| Compound | Case | Method | Remark | Result |
|---|---|---|---|---|
| (0001) face of beta-Si₃N₄ bearing 6.0 NH₂ and 6.0 NH species per square nanometre | surface N atom (bonded to H and Si, and to Hf of the adsorbate; level with the adsorbate-free surface's top heavy atom) beside the adsorbed product of the step N-H* + N-Hf(NH2)3* → (N)2Hf(NH2)2* + NH3 (earlier: HfCl4 binds at N-H and loses Cl as HCl, then NH3 replaces the grafted group's Cl with NH2, releasing HCl (three times)), coverage = 0.67/nm2 | r2SCAN ΔSCF on r2SCAN+rVV10 geometries | its lab check passed, but had no case like this; the product may have lower forms | N 1s core-electron binding energy (CEBE) from the adsorbate-free substrate's vacuum level on a scale anchored to one measured line 400.66 eV; N 1s BE shift from the substrate signal 0.24 eV; initial-state contribution to the N 1s core-level shift relative to the substrate peak 0.03 eV; final-state term of ΔE_B(N 1s) relative to the substrate peak 0.21 eV |
| hydroxylated α-Al₂O₃(0001) slab carrying 15.3 bridging OH groups per square nanometer of surface | C atom (in a molecule with no bond to the surface; bonded to 2 O and C) of intact adsorbed acetic acid, coverage = 0.73/nm2 | PBEsol ΔSCF on r2SCAN+rVV10 geometries | not checked against measurements; less sure, as electrons probably drifted into a level that the hole pulls down | C 1s binding energy shift relative to C bonded to 2 O and C in gas-phase AcOH -1.69 eV |
| Ru(0001) with a quarter monolayer of atomic oxygen adsorbed at hcp hollows in a (2×2) arrangement | surface O atom (bonded to 3 Ru, and to Al of the adsorbate; 0.1 Å above the adsorbate-free surface's top heavy atom) beside intact adsorbed AlMe2Cl, coverage = 0.99/nm2 | r2SCAN+rVV10 | - | smallest bond length d(O–Ru) 2.08 Å; maximum bond distance r_max(O–Ru) 2.10 Å; surface–adsorbate O–Al bond length 1.84 Å |
| reaction of the ZrO₂ model cluster Zr(OH)₃-OZr(OH)₃ with HF₂⁻ and NH₄⁺ in water that breaks the Zr–O bond | 3 extra explicit H2O, [preassociated etchant] = 1 M, via initial coordination of the entering group to the metal | PBE0-D3(BJ)/SMD//B3LYP-D4 | this method missed its lab check; rough, as its top isn't a saddle; the metal has fewer neighbors than in many solids, so may react far more easily than its film; the metal may hold too few waters; ωB97M-V's barriers on metals are below measured ones; forms with a further bridge, which can be much lower, were left out | effective activation Gibbs energy at 25 °C (maximum rise above the lowest preceding minimum, reactants included) 42.0 kJ mol⁻¹; per-bond log10 TST rate (rate in s⁻¹) for 1 M preassociated etchant at T = 25 °C 5.4 |
| adsorbate-free Si₀.₅Ge₀.₅(100) with p(2×2) dimer buckling | one impact of a neutral 25 eV Ar atom, incidence: normal, impact parameters: 0.68 Å (Ge, 4.4 Å deep) and 1.25 Å (Si, 5.8 Å deep), slab temperature: 0 K, depth origin: topmost host atom, positive downward | r2SCAN molecular dynamics | one trajectory, not a mean | potential energy change at 425.2 fs 10.35 eV; potential energy change at 467.2 fs 9.97 eV |
| AlN (101̄0) surface, NH₂:Al = 1:1 and H:N = 1:1 in the top layer, NH₂ on Al and H on N | reaction N-H* + AlMe3 → N-AlMe2* + CH4 (first ligand exchange), 0.93 nm² surface cell | transition-state theory on rev-vdW-DF2//r2SCAN+rVV10 | r2SCAN+rVV10 missed its lab check on barriers; a higher saddle may lie on the way; other bonds change too | base-10 logarithm of the rate constant (s⁻¹) at 100 °C, with the adsorbed state as the initial state -0.4; base-10 logarithm of the rate constant (s⁻¹) at 200 °C, with the adsorbed state as the initial state 2.3; base-10 logarithm of the rate constant (s⁻¹) at 300 °C, with the adsorbed state as the initial state 4.0; base-10 logarithm of the rate constant (s⁻¹) at 400 °C, with the adsorbed state as the initial state 5.2 |
| polar orthorhombic (Pca21) ZrO2 with Gd on 6.25% of the cation sites and compensating vacancies on 1.56% of the O sites | (111) film at +1% biaxial strain, one quasi-random Zr30Gd2O63 cell, single domain, axis 1 the long one and 3 along the polarization as counted from fluorite | PBEsol | not checked against measurements | effective piezoelectric coefficient d33,f of a clamped film along the film normal 0.45 pm/V |
| the reaction BC* → B* + C* on Si-terminated tetragonal WSi2(112) | - | optB88-vdW//rev-vdW-DF2 | the same calculation in rev-vdW-DF2 missed its lab check; the surface itself rearranges | E_TS − E_IS, with the adsorbed reactant as initial state 1.76 eV |